{"formula": "ordered AlSb0.6As0.4", "sg": "C2", "xc": "MACE-MPA-0+D3(BJ) (machine-learned potential)", "compression modulus [GPa]": 68}
{"formula": "ordered CdSe0.125Te0.875", "sg": "Pmm2", "case": "keeping the Hg8SeTe7 lattice", "xc": "PBEsol", "compression modulus [GPa]": 40}
{"formula": "Sc6Ru3Ir2", "sg": "Immm", "xc": "r²SCAN", "compression modulus [GPa]": 134}
{"formula": "PbCu2O3", "sg": "Cmmm", "xc": "PBEsol", "compression modulus [GPa]": 107}
{"formula": "La2Pd4Sn3Si", "sg": "P-4m2", "xc": "r²SCAN", "compression modulus [GPa]": 104}
{"formula": "TaIr2Co", "sg": "Amm2", "xc": "PBEsol", "compression modulus [GPa]": 326}
{"formula": "IrCuO4", "sg": "I41md", "xc": "r²SCAN", "compression modulus [GPa]": 217}
{"formula": "MnHg3Se4", "sg": "P-43m", "xc": "MACE-MPA-0 (machine-learned potential)", "compression modulus [GPa]": 41}
{"formula": "RuFe3Ga4", "sg": "P4/mmm", "xc": "PET-OMat-S (machine-learned potential)", "compression modulus [GPa]": 122}
{"formula": "TaMo", "sg": "Fd-3m", "case": "keeping the WMo lattice", "xc": "PET-OMat-S (machine-learned potential)", "compression modulus [GPa]": 282}
{"formula": "CO2", "sg": "P42/mnm", "xc": "rVV10", "compression modulus [GPa]": 10, "experimental value": "CO2 (I, Pa-3): bulk modulus 6.1 GPa"}
{"formula": "Lu3Co2Zn", "sg": "P4/mmm", "xc": "r²SCAN", "compression modulus [GPa]": 82}